First-principles data

DFT-r2SCAN run on Ti3Fe2Pd in P4/mmm, no. 123, (001)-plane biaxial strain: +3%, cell clamped out of plane (remark: doubtful) finished: E_strain = 28.37 meV per atom
DFT-r2SCAN run on Au3Cu in Pm-3m, no. 221, biaxially strained by +2% in the (110) plane finished: E_strain = 5.959 meV per atom, ⟨σ_∥⟩ (tension positive) = 3.412 GPa
DFT-PBEsol run on CdHgZn2Te4 in Cm, +0.5% biaxial strain in the (001) plane finished: E_strain = 0.176 meV per atom, ⟨σ_∥⟩ (tension positive) = 0.298 GPa
rigid-ion Morse (force field) run on Zn2SiO4-V, biaxially strained by -3.6% in the (100) plane finished: E_strain = 30.01 meV per atom, ⟨σ_∥⟩ (tension positive) = -14.82 GPa
CHGNet 0.3.0 (machine-learned potential) run on ordered Si0.5Sn0.5 in P-3m1, no. 164, under uniaxial strain of +2% in the [11-20] direction finished: E_strain = 0.802 meV per atom, uniaxial stress (tension positive) = 0.453 GPa
DFT-PBEsol run on Hg3Zn3Se4Te2 in Cm, no. 8, biaxially strained by -0.8% in the (100) plane finished: E_strain = 0.841 meV per atom, ⟨σ_∥⟩ (tension positive) = -0.560 GPa
DFT-r2SCAN run on Au2InBi in P4/mmm, -2.25% uniaxial strain along [100], other dimensions held (remark: doubtful) finished: E_strain = 3.978 meV per atom
rVV10 run on SrPbGe2O6 in Fm-3m, no. 225, +1.5% strain along the [111] axis, no transverse cell relaxation finished: E_strain = 2.508 meV per atom, uniaxial stress (tension positive) = 4.731 GPa
CHGNet 0.3.0 (machine-learned potential) run on MnGaGe in P4/nmm, no. 129, (001)-plane biaxial strain: +3.6%, cell clamped out of plane (remark: doubtful: it relaxed to a cell whose proportions differ from the given one's by over 8%) finished: E_strain = 17.36 meV per atom, ⟨σ_∥⟩ (tension positive) = 4.533 GPa
CHGNet 0.3.0 (machine-learned potential) run on HfTaTi2O8 in C2/m, +1.5% biaxial strain in the (001) plane finished: E_strain = 3.177 meV per atom, ⟨σ_∥⟩ (tension positive) = 2.946 GPa
MACE-MPA-0 (machine-learned potential) run on ordered CdS0.8Se0.2 in I4/m, no. 87, under uniaxial strain of +2% in the [001] direction finished: E_strain = 2.120 meV per atom, uniaxial stress (tension positive) = 1.544 GPa
SevenNet-l3i5 (machine-learned potential) run on Sn2Ge5Se3Te4 in Cm, no. 8, (100)-plane biaxial strain: +3%, cell clamped out of plane finished: E_strain = 10.69 meV per atom, ⟨σ_∥⟩ (tension positive) = 1.843 GPa